Simulation summary

We ran r2SCAN meta-GGA on Hf2N (space group P-3m1) and found that its R at λ = 450 nm is 42 %, its R at λ = 550 nm is 43 %, its R at λ = 633 nm is 41 % and its R at λ = 650 nm is 41 %.
When YMg2Au4Al (space group R-3m) is calculated with r2SCAN meta-GGA, the R at λ = 450 nm is 67 %, the R at λ = 550 nm is 66 %, the R at λ = 633 nm is 67 % and the R at λ = 650 nm is 68 %.
When Ca$_2$LaGe$_4$ (space group Immm) is calculated with r2SCAN meta-GGA, the R at λ = 450 nm is 43 %, the R at λ = 550 nm is 38 %, the R at λ = 633 nm is 31 % and the R at λ = 650 nm is 33 %.
We ran r2SCAN meta-GGA on Y$_2$FeSi (space group Amm2) and found that its R at λ = 450 nm is 47 %, its R at λ = 550 nm is 50 %, its R at λ = 633 nm is 47 % and its R at λ = 650 nm is 47 %.
When La$_8$Ga$_2$Al (space group C2/m) is calculated with r2SCAN meta-GGA, the R at λ = 450 nm is 67 %, the R at λ = 550 nm is 67 %, the R at λ = 633 nm is 65 % and the R at λ = 650 nm is 64 %.
We ran r2SCAN meta-GGA on CuAsSe (space group P$\bar{3}$m1) and found that its R at λ = 450 nm is 31 %, its R at λ = 550 nm is 31 %, its R at λ = 633 nm is 38 % and its R at λ = 650 nm is 39 %.
When Ca$_2$N$_2$F (space group C2/c) is calculated with r2SCAN meta-GGA, the R at λ = 450 nm is 8 %, the R at λ = 550 nm is 15 %, the R at λ = 633 nm is 36 % and the R at λ = 650 nm is 36 %.
When Sc4Co2NiIr (space group R-3m) is calculated with r2SCAN meta-GGA, the R at λ = 450 nm is 44 %, the R at λ = 550 nm is 41 %, the R at λ = 633 nm is 48 % and the R at λ = 650 nm is 49 %.